Calculated properties

According to r2SCAN, Ba4Bi3O11 [Amm2, no. 38] has a density of 6.80 g/cm³, an energy above competing phases of 78 meV/atom, a cohesive energy of 4.50 eV/atom and a states at Fermi level of 0.15 per eV per atom.

According to r2SCAN, ScZr3N4 [Pm-3m] has a density of 6.55 g/cm³, an energy above competing phases of 5 meV/atom, a cohesive energy of 7.06 eV/atom and a states at Fermi level of 0.28 per eV per atom.

According to r2SCAN, MgAl2SiAs4 [Pmn21, no. 31] has a density of 3.64 g/cm³, an energy above competing phases of 9 meV/atom and a cohesive energy of 3.65 eV/atom.

At the PBEsol level, DyCuZnAl2 [I4mm, no. 107] shows a density of 6.65 g/cm³ and a states at Fermi level of 0.38 per eV per atom.

As measured, Li2ZnGeSe4 (monoclinic, Pc) has a density of 4.193 g/cm³ (calculated from X-ray cell). According to PBEsol, Li2ZnGeSe4 [I-4] has a density of 4.23 g/cm³ and an energy above competing phases of -15 meV/atom.

At the r2SCAN+rVV10 level, Ni2RhIr2 [Cmcm] shows a density of 16.01 g/cm³, an energy above competing phases of 23 meV/atom, a cohesive energy of 6.16 eV/atom and a states at Fermi level of 1.01 per eV per atom.

According to r2SCAN+rVV10, TlPbF3 [Pnma] has a density of 7.80 g/cm³, an energy above competing phases of 76 meV/atom and a cohesive energy of 3.86 eV/atom.

In experiments on CoO (Fm-3m), the density is 6.4 g/cm³ (CoO(I), NaCl structure) and the cohesive energy is 911.8 kJ/mol, or 4.725 eV per atom (298 K). According to r2SCAN, rock-salt CoO [Fm-3m] has a density of 6.58 g/cm³ and a cohesive energy of 4.86 eV/atom.

According to r2SCAN+rVV10, Cs5SnBi2P [Pnma, no. 62] has a density of 5.03 g/cm³, an energy above competing phases of 26 meV/atom and a cohesive energy of 2.30 eV/atom.

According to r2SCAN, FeRu5B12 [Pmm2] has a density of 7.26 g/cm³, an energy above competing phases of 23 meV/atom, a cohesive energy of 6.40 eV/atom and a states at Fermi level of 0.21 per eV per atom.

At the r2SCAN level, A15 Nb3Ga shows a density of 8.40 g/cm³, a cohesive energy of 5.77 eV/atom and a states at Fermi level of 1.545 per eV per atom.

At the r2SCAN level, DyPaNi2B8 [Pmc21] shows a density of 8.50 g/cm³, an energy above competing phases of 86 meV/atom and a states at Fermi level of 0.49 per eV per atom.